Calculated properties

Within r2SCAN+rVV10, the ligand transfer O* + WOF4 → O-WOF3* + F*, which hands F to a top Mg atom (originally bonded to 5 O) on adsorbate-free MgO(100) (cell area 1.41 nm²) is found to have a length of the new F-Mg bond in the product of 1.99 Å and a length of the new W-O bond in the product of 1.86 Å.